| compound | space group | system | theory | volume [Å³/atom] |
|---|---|---|---|---|
| TaPd₅ | No. 12 | - | HISS | 15.0 |
| Mo₃WTe₄Se₄ | No. 6 | - | HSE06+D3 | 22.5 |
| Hf₂Pd₂Ni₂ZnGa | No. 115 | superlattice period 2 + 2 | OFR2 | 14.7 |
| Zn₂SnPbPBi₂Sb | No. 1 | superlattice period 2 + 2 | GGA-PBEsol | 30.5 |
| Ti₆ZnSn | No. 123 | superlattice period 2 + 2 | MACE-MPA-0 (machine-learned potential) | 17.1 |
| GeSSe | C2/m | - | PET-OMat-S+D3(BJ) (machine-learned potential) | 27.2 |
| Co₄Al₃Si | No. 123 | - | MACE-MPA-0 (machine-learned potential) | 11.3 |